Simulation summary

| crystal | case | method | remark | log10(net TOF / s⁻¹) at 150 °C, without competing reactions | log10(net TOF / s⁻¹) at 250 °C, without competing reactions | log10(net TOF / s⁻¹) at 350 °C, without competing reactions |
|---|---|---|---|---|---|---|
| a-HfO2 with a surface OH coverage of 6.7 per nm² | reaction O-H* + Hf(NMe2)4 → O-Hf(NMe2)3* + HNMe2 (Hf(NMe2)4 = tetrakis(dimethylamido)hafnium) at a full inhibitor layer of pivalic acid (bound by tBuCOOH + OH* → C5H9O2* + H2O; 3.3 per nm²), less one molecule per cell,, 1.19 nm² cell, gas at 10 Pa | transition-state theory on rev-vdW-DF2//r2SCAN+rVV10 | not checked against measurements; one patch of a glass that a learned potential made; with estimated vibrations | -10.6 | -10.0 | -9.5 |